Calculated properties

| crystal | symmetry | system | functional | remark | result |
|---|---|---|---|---|---|
| InScTi2Ag2 | I4mm, tetragonal | - | r2SCAN | doubtful: the cell and its end members may not have kept one structure | energy of mixing from InSc3Ag2 and InTi3Ag2 in the P4/mmm structure 35.17 meV/atom |
| In2GaAsBi2 | I-4m2, tetragonal | - | PET-MAD-S 1.6 (machine-learned potential) | - | volume 32.8 Å³ per atom |
| Ba2ZnIn3 | Cm, monoclinic | cell parameters taken from Ba2MgIn3 | r2SCAN | - | mean distance to the nearest neighbour 3.191 Å; mean distance from the Zn site to its 4 nearest neighbours 3.012 Å |
| Cs2AuCl | Cmcm, orthorhombic | - | HSE12s | - | calculated band gap 0.77 eV |
| zinc-blende CoN | - | at 12 GPa | AM05 | without LO-TO splitting | highest zone-center phonon 690 cm⁻¹ |
| MgGeF6 | Fm-3m, cubic | cell parameters taken from MgTiF6 | RS-DDH+SOC | - | calculated band gap 11.76 eV |
| Cs2NaCaF6 | Fm-3m, cubic | at 6 GPa | r2SCAN | - | volume 16.2 Å³ per atom |
| LaLuSe3 | Pnma, orthorhombic | - | r2SCAN | - | calculated band gap 2.21 eV |
| RhCu | Pm-3m, cubic | - | rVV10 | - | bulk modulus 175 GPa |
| Ba2NiPdO6 | P-3m1, trigonal | - | r2SCAN+rVV10 | - | electron effective mass 2.20 electron masses |
| LaYGa2Ge2 | P-3m1, trigonal | - | PBEsol | - | lowest optical phonon at the zone centre (negative if imaginary) -49.54 cm⁻¹ |
| Sn3Ge2SiN8 | R3m, rhombohedral | at 6 GPa | HSE06 | - | calculated band gap 2.18 eV |